compound  symmetry  system  measured  functional  calculated band gap [eV]
rock-salt PbSe  No. 225  -  band gap 0.26 eV (NaCl type, at L)  GW (G0W0 from LDA)  0.52
Mg5ZnO6  Cmmm  +1% biaxial strain in the (001) plane  -  PBEsol  2.62
Bi1 Nb1 O6 Sn2  No. 38  -  -  HSE06@PBE  3.39
Fe13 Mn3  No. 123  -  -  PBEsol  0.00